| Crystal | Symmetry | Case | measured | Theory | Computed VBM–CBM gap [eV] |
|---|---|---|---|---|---|
| InF3 | R-3c | - | band gap 8.2 eV | GW (G0W0 from PBE) | 7.2 |
| SnGeSi2O8 | Immm | +3% shear strain between [001] and [100] | - | PBEsol | 2.4 |